Simulation summary

1. PbZn3TeSSe2 (Cm, monoclinic): r2SCAN (remark: doubtful: the cell and its end members may not have kept one structure) energy relative to the composition-weighted average of PbZn3S2Se2 and PbZn3Te2Se2 in their Cmm2 forms -8.245 meV per atom